First-principles data

We ran r²SCAN on the (22-1) surface of MgBe2Te3 (space group Cc) and found that its surface energy σ is 0.49 J/m^2.

Measurements on ZnCr2Se4 (Fd-3m) find a density of 5.49 g/cm³ (spinel, pycnometric). When spinel ZnCr₂Se₄ is calculated with r²SCAN, the density ρ is 5.51 g cm⁻³, the E_compound − E_competing phases is -30 meV atom⁻¹ and the cohesive energy is 3.52 eV atom⁻¹.

When Na₂Mg(SO₄)₂ (space group P3̄, no. 147) is calculated with r²SCAN, the density ρ is 2.56 g cm⁻³, the E_compound − E_competing phases is 15 meV atom⁻¹ and the cohesive energy is 4.53 eV atom⁻¹.

Experimentally, MnS (Fm-3m) has a density of 4 g/cm³ (α, cubic, 298 K) and a cohesive energy of 182.6 kcal/mol, or 3.959 eV per atom (NaCl type). When α-manganese monosulfide (space group Fm3̄m, no. 225) is calculated with r²SCAN, the density ρ is 4.19 g cm⁻³, the E_compound − E_competing phases is 45 meV atom⁻¹ and the cohesive energy is 4.17 eV atom⁻¹.

We ran r²SCAN on a Sc₄Ru₇Ge₆(2 1 1) slab (space group Im3̄m, no. 229) and found that its WF is 4.10 eV.

When ZrNiZn4 (space group Pmma) is calculated with r²SCAN, the incompressibility is 123 GPa.

We ran the RPA on the volume (on r2SCAN's orbitals) on potassium dititanate (K₂Ti₂O₅) (space group C2/m, no. 12) and found that its V0 (RPA) is 15.55 Å3/atom.

When K3BAs2 (space group C2/c) is calculated with HSE, the calculated smallest direct gap is 2.40 eV.